First-principles data

* O vacancy with added 2 H near the interface of SiO2 on relaxed Si0.5Ge0.5(001), 0.0 Å deep in a-SiO₂, measured from interface 1: HSE06 (remark: one site in one model; not checked against measurements) total detachment energy of 2 H to free atoms at unchanged charge state 0 4.48 eV, E_bind (positive = bound) referenced to 2 H atoms in vacuum, EF = EV of Si₀.₅Ge₀.₅ 4.48 eV, binding energy vs. 2 free H atoms (bound if > 0), Fermi energy at the centre of the Si₀.₅Ge₀.₅ gap 4.48 eV, binding energy w.r.t. 2 gas-phase H atoms (positive when bound), Fermi level at the conduction band edge of Si₀.₅Ge₀.₅ 4.48 eV